Computed values

Nb7LaO19 [P321, #150] was studied in r2SCAN meta-GGA (remark: signs depend on the cell's orientation), where its linear electro-optic coefficient r11 equals -2.41 pm/V and its linear electro-optic coefficient r41 equals -1.50 pm/V.
ZnY6Ge2S14 [P3, #143] was studied in r2SCAN meta-GGA (remark: signs depend on the cell's orientation), where its linear electro-optic coefficient r13 equals -2.10 pm/V, its linear electro-optic coefficient r51 equals -0.62 pm/V, its linear electro-optic coefficient r33 equals 0.43 pm/V, its linear electro-optic coefficient r22 equals 0.28 pm/V, its linear electro-optic coefficient r41 equals 0.05 pm/V and its linear electro-optic coefficient r11 equals 0.00 pm/V.
Within r2SCAN meta-GGA, Sc2Ba3TeO9 [P6_3mc, #186] (remark: signs depend on the cell's orientation) is found to have a linear electro-optic coefficient r13 of 1.10 pm/V, a linear electro-optic coefficient r51 of -0.72 pm/V and a linear electro-optic coefficient r33 of -0.12 pm/V.
wurtzite BeSe was studied in r2SCAN meta-GGA (remark: signs depend on the cell's orientation), where its linear electro-optic coefficient r33 equals 0.45 pm/V, its linear electro-optic coefficient r13 equals -0.24 pm/V and its linear electro-optic coefficient r51 equals -0.17 pm/V.
Y13La3O24 [P1, #1] was studied in r2SCAN meta-GGA (remark: signs depend on the cell's orientation), where its linear electro-optic coefficient r33 equals -0.10 pm/V, its linear electro-optic coefficient r41 equals 0.08 pm/V, its linear electro-optic coefficient r23 equals -0.07 pm/V, its linear electro-optic coefficient r43 equals 0.04 pm/V, its linear electro-optic coefficient r63 equals 0.04 pm/V and its linear electro-optic coefficient r52 equals 0.04 pm/V.
Within r2SCAN meta-GGA, Be2Si2AsP3 [C2] (remark: signs depend on the cell's orientation) is found to have a linear electro-optic coefficient r32 of -0.54 pm/V and a linear electro-optic coefficient r22 of -0.06 pm/V.
MoMg3O6 [R3, #146] was studied in r2SCAN meta-GGA (remark: signs depend on the cell's orientation), where its linear electro-optic coefficient r33 equals 6.38 pm/V, its linear electro-optic coefficient r13 equals 3.64 pm/V, its linear electro-optic coefficient r51 equals 2.76 pm/V, its linear electro-optic coefficient r41 equals -0.79 pm/V, its linear electro-optic coefficient r22 equals -0.57 pm/V and its linear electro-optic coefficient r11 equals -0.28 pm/V.
AlCuTeSe [Cc, #9] was studied in r2SCAN meta-GGA (remark: signs depend on the cell's orientation), where its linear electro-optic coefficient r42 equals -1.57 pm/V, its linear electro-optic coefficient r51 equals 1.50 pm/V, its linear electro-optic coefficient r23 equals -1.39 pm/V, its linear electro-optic coefficient r13 equals 1.35 pm/V, its linear electro-optic coefficient r53 equals 1.05 pm/V and its linear electro-optic coefficient r31 equals 0.68 pm/V.